Simulation summary

delta-NbN; DFT-PBE (remark: doubtful: it includes the strain energy of another functional's geometry); relative total energy (P63/mmc phase taken as zero): 155.0 meV/atom